Calculated properties

Crystal	Symmetry	Method	Remark	Result
alpha-ThC₂	-	r²SCAN	metallic, and in good metals electrons carry most of the heat	electronic thermal conductivity by Wiedemann Franz at 300 K 67.00 W/(m K); Debye mean of the sound speeds 2.59 km/s; highest sound speed in any direction 5.61 km/s; lowest sound speed in any direction 1.55 km/s; acoustic impedance of a polycrystal 41.8 MRayl; least lattice thermal conductivity at 300 K by Cahill's model 0.77 W/(m K)
ZrMnIr	Cmcm	r²SCAN	-	formation energy -0.69 eV per atom
Pr₁₂Si₅Se₂₈ (010)	#1	r2SCAN+rVV10	may be polar	surface energy 0.72 J/m²
ordered Cd₀.₂Zn₀.₈Se	#119	r2SCAN+rVV10	-	density 5.41 g/cm³; energy above competing phases 8 meV/atom; cohesive energy 2.94 eV/atom